We ran optB86b-vdW on r²SCAN geometries on Cr_i in orthorhombic TiSi (#62) (remark: not checked against measurements) and found that its heat of solution of Cr from bulk chromium is 3.85 eV.
When adjacent substitutional niobium (on the tungsten site) and phosphorus (on the sulfur site) in free-standing monolayer 2H-WS2 is calculated with HSE06 (remark: not checked against measurements), the formation energy when neutral (from bcc Nb, black P, bcc W and α-S) is 1.63 eV.
When a regular Si-Si bond near the interface of SiO2 on relaxed Si0.25Ge0.75(001) (1.3 Å into the Si0.25Ge0.75 from interface 2, at a site bonded to 1 Ge + 2 O + 1 Si, Fermi level at the VBM of Si0.25Ge0.75) is calculated with HISS (remark: one site in one model; not checked against measurements), the formation energy from the neutral site as built, charge 0 is 0.00 eV.
When the reaction Pt(acac)2(g) → Pt(s) + 3 C2H2(g) + 4 CO(g) + 4 H2(g) (acac: acetylacetonate) is calculated with RPBE//rev-vdW-DF2 (remark: this method missed its lab check, putting depositions too far uphill), the electronic energy of reaction is 10.72 eV, the free energy change of the reaction at 200 °C, 1 bar of each gas is 2.24 eV, the free energy change of the reaction at 300 °C, 1 bar of each gas is 0.77 eV and the free energy change of the reaction at 400 °C, 1 bar of each gas is -0.71 eV.
We ran ωB97M-V//ωB97X-D3(BJ) on the gas-phase dissociative ionization e⁻ + GeF(hmds) → Ge(hmds) + F⁺ + 2 e⁻ (hmds: bis(trimethylsilyl)amido) (remark: not checked against measurements) and found that its thermodynamic energy threshold E_thr at 0 K is 23.01 eV.
When a Zn atom (bonded to 4 O; 3.96 Å from the defect) at an O vacancy (charge +2; the missing O was bonded to 1 In and 3 Zn; nearest metals Zn at 2.0 Å, Zn at 2.2 Å, Zn at 2.5 Å, In at 2.6 Å and In at 3.3 Å) in amorphous In-Zn-O with In:Zn = 1:5 is calculated with r²SCAN (remark: such values missed their lab check; a learned potential made the glass), the zinc-67 quadrupolar coupling C_Q is -22.9 MHz and the quadrupole asymmetry parameter η is 0.33.
When missing oxygen atom in amorphous Ga-Zn oxide with an Ga-to-Zn atomic ratio of 2:1 (168-atom supercell, sample 7) is calculated with HISS + transition-state theory with r²SCAN prefactors (remark: a learned potential made the glass; not checked against measurements; corrected for the glass's own relaxation), the log D (base 10, D in cm²/s) for the +2 charge state at 100 °C is -29.4, the log D (base 10, D in cm²/s) for the +2 charge state at 200 °C is -23.5, the log D (base 10, D in cm²/s) for the +2 charge state at 300 °C is -19.7 and the log D (base 10, D in cm²/s) for the +2 charge state at 400 °C is -17.0.
When an O atom (bonded to 2 Si at 1.64 to 1.75 Å and 1 Ti at 2.18 Å; 3.3 Å from the defect's centre; 2.1 Å into the amorphous SiO2 from the electrode's outer plane) at F on O's site (2.0 Å into the amorphous SiO2 from the electrode's outer plane) in a stack of amorphous SiO2 sandwiched between TiN(001) electrodes with 1.7 additional O atoms/nm² is calculated with PBEsol ΔSCF on r²SCAN geometries (remark: atoms' shifts narrowly missed their lab check; one small model of the interface; the oxide's binding energies are probably too high), the O 1s core-electron binding energy (CEBE) from the Fermi level, with one-line calibration to experiment is 532.64 eV.